Calculated properties

Compound	Space group	Case	Theory	Result	measured
CuAg$_2$FeO$_4$	P2/m, monoclinic	+6.75% [010]/[001] shear strain	PBEsol	DOS within ~0.2 eV of E$_F$ 0.491 states/eV per atom; spin polarization near E$_F$ -52.30 %; largest on-site spin moment 1.475 Bohr magnetons; strain-induced change in total energy 3.664 meV atom⁻¹; shear component of the stress tensor 1.487 GPa	-
BiIn$_5$Pd$_2$Ni$_2$	P3m1, trigonal	-	HSE06	DOS within ~0.2 eV of E$_F$ 0.312 states/eV per atom	-
Fe7Sn	I4/mmm	-	MN15-L	DOS within ~0.2 eV of E$_F$ 0.515 states/eV per atom; spin polarization near E$_F$ -45.99 %; largest on-site spin moment 2.829 Bohr magnetons	-
HfWNbC3	P3m1	on the lattice of TiWNbC3	HSE12s	DOS within ~0.2 eV of E$_F$ 0.258 states/eV per atom	-
L12 GaFe$_3$	-	uniaxial strain ∥ [111]: -1.5%	LDA (VWN)	DOS within ~0.2 eV of E$_F$ 0.664 states/eV per atom; average v$_F$ 2.556 10⁵ m/s; spin polarization near E$_F$ 4.74 %; largest on-site spin moment 2.247 Bohr magnetons	unstrained GaFe3 (Fm-3m): ordered moment 1.5 μB (for Fe, 298 K, site A)
Rb2PdPtO4	Amm2	+2.4% biaxial strain in the (100) plane	PBEsol	DOS within ~0.2 eV of E$_F$ 0.799 states/eV per atom; strain-induced change in total energy 3.446 meV atom⁻¹; average of the two in-plane principal stresses (tension taken as positive) 1.240 GPa	-
GaAu$_3$	Immm, orthorhombic	-	SCAN+rVV10	DOS within ~0.2 eV of E$_F$ 0.226 states/eV per atom; average v$_F$ 8.924 10⁵ m/s	-
Sn$_2$Ni$_3$Cu$_2$	Cm, monoclinic	+1.5% [100]/[010] shear strain	PBEsol	DOS within ~0.2 eV of E$_F$ 0.637 states/eV per atom; strain-induced change in total energy 0.247 meV atom⁻¹; shear component of the stress tensor 0.365 GPa	-
δ-SnAu	P6$_3$/mmc, hexagonal	-	HISS+SOC	DOS within ~0.2 eV of E$_F$ 0.289 states/eV per atom; average v$_F$ 12.71 10⁵ m/s	-
Ni$_2$Ti$_4$Si$_3$Ge	Amm2, orthorhombic	at the lattice parameters of Ti$_4$Pd$_2$Si$_3$Ge	PBEsol	DOS within ~0.2 eV of E$_F$ 0.578 states/eV per atom	-
Li2Cu2CrTe4	C2/m	-	PBEsol	DOS within ~0.2 eV of E$_F$ 0.337 states/eV per atom; spin polarization near E$_F$ 22.42 %; largest on-site spin moment 3.008 Bohr magnetons	-
Fe$_2$CaSi$_2$	I4/mmm, tetragonal	P = 2 GPa	PBEsol	DOS within ~0.2 eV of E$_F$ 0.819 states/eV per atom; spin polarization near E$_F$ -45.54 %; largest on-site spin moment 0.802 Bohr magnetons	-
CrMo$_2$W$_2$N$_5$	P3m1, trigonal	ε = +1.5% along [0001], all other strain components zero	r2SCAN	DOS within ~0.2 eV of E$_F$ 0.672 states/eV per atom; strain-induced change in total energy 5.192 meV atom⁻¹; uniaxial stress σ (positive in tension) 11.19 GPa	-
MoZrS$_4$	C2/m, monoclinic	-	rev-vdW-DF2	DOS within ~0.2 eV of E$_F$ 0.616 states/eV per atom; shear modulus (VRH average) 32.35 GPa; Young's modulus (Voigt–Reuss–Hill average) 78.15 GPa; Hill-averaged Poisson ratio 0.208	-
HfPt8	I4/mmm	-	LDA	DOS within ~0.2 eV of E$_F$ 0.935 states/eV per atom	-
Fe$_2$Co$_5$	C2/m, monoclinic	-	N12	DOS within ~0.2 eV of E$_F$ 1.069 states/eV per atom; spin polarization near E$_F$ -58.46 %; largest on-site spin moment 2.433 Bohr magnetons	-
GaZnRuIr	F$\bar{4}$3m, cubic	-	OFR2	DOS within ~0.2 eV of E$_F$ 0.937 states/eV per atom; average v$_F$ 4.320 10⁵ m/s	-
Cu$_4$NiCo$_5$	P3m1, trigonal	-	v2-sregTM	DOS within ~0.2 eV of E$_F$ 0.751 states/eV per atom; spin polarization near E$_F$ -57.82 %; largest on-site spin moment 1.683 Bohr magnetons	-
AlCd$_2$	Immm, orthorhombic	-	PBEsol	DOS within ~0.2 eV of E$_F$ 0.343 states/eV per atom; average v$_F$ 12.44 10⁵ m/s; shear modulus (VRH average) 13.86 GPa; Young's modulus (Voigt–Reuss–Hill average) 38.74 GPa; Hill-averaged Poisson ratio 0.397; longitudinal acoustic velocity (polycrystalline average) 3.401 km s⁻¹	-
SnLa$_4$SbTe$_2$	P2/m, monoclinic	-	r2SCAN	DOS within ~0.2 eV of E$_F$ 0.326 states/eV per atom; shear modulus (VRH average) 30.09 GPa; Young's modulus (Voigt–Reuss–Hill average) 75.93 GPa; Hill-averaged Poisson ratio 0.262; longitudinal acoustic velocity (polycrystalline average) 3.878 km s⁻¹; shear sound speed (polycrystalline) 2.203 km s⁻¹	-
Ti3Sn	Pm-3m	-	r2SCAN	DOS within ~0.2 eV of E$_F$ 1.226 states/eV per atom; average v$_F$ 2.040 10⁵ m/s; shear modulus (VRH average) 49.99 GPa; Young's modulus (Voigt–Reuss–Hill average) 131.8 GPa; elastic modulus C$_{11}$ 144.7 GPa; elastic modulus C$_{12}$ 109.5 GPa	-
SnY$_4$Te$_4$	C2/m, monoclinic	biaxial ε$_∥$ = +0.75%, (100) plane	PBEsol	DOS within ~0.2 eV of E$_F$ 0.160 states/eV per atom; strain-induced change in total energy 0.645 meV atom⁻¹; average of the two in-plane principal stresses (tension taken as positive) 0.518 GPa	-
FeTi2Si2	P4/mbm	-	r2SCAN	DOS within ~0.2 eV of E$_F$ 0.446 states/eV per atom; spin polarization near E$_F$ -18.83 %; largest on-site spin moment 2.270 Bohr magnetons	-
YPd2P2	P4/nmm	-	LDA	DOS within ~0.2 eV of E$_F$ 0.289 states/eV per atom	-